Calculated properties

crystal	space group	system	functional	remark	result
HfTaSe2Te2	Cm	isolated sheet, 3 layers	rVV10	doubtful	work function 4.58 eV
HfCo2Al	Fm-3m	substitutional Ta impurity at the Hf site, 1 in 8	GGA-PBEsol	-	lattice constant a 5.955 Å; mean distance from the doped site to its 8 nearest neighbours 2.530 Å; change in volume per atom -0.426 %
PdAuAg	-	(100) thin film, about 9 Å thick (on the ordered crystal's own axes), with Cu for the outermost Ag	GGA-PBEsol	-	mean distance to the nearest neighbour 2.707 Å; height between the outermost atoms 6.919 Å; distance from a replaced site to the nearest atom of the rest of the film 2.646 Å
In3Se2S2	C2/m	(010) surface, 9.6 Å film	r2SCAN meta-GGA	-	work function 4.73 eV
In2AlP3(110)	Cmc21	4.0 Å film	r²SCAN+rVV10	-	electron affinity 3.40 eV
V8Ru(110)	I4/mmm	6.3 Å film	HSE06 hybrid DFT	doubtful: it includes the strain energy of another functional's geometry	surface energy 3.08 J/m²
ZrTiZnGa	I-4m2	-	vdW-DF2	-	density of states within about 0.2 eV of the Fermi level 0.830 states/eV per atom; mean Fermi velocity 3.137 10⁵ m/s
NbVC(010)	C2/m	6.0 Å film	HISS	-	work function 3.22 eV